DFT results

| crystal | case | functional | γ_surf [J/m²] |
|---|---|---|---|
| C40 CrSi2(0001) surface | 8.4-Å-thick slab | DFT (r2SCAN) | 2.0 |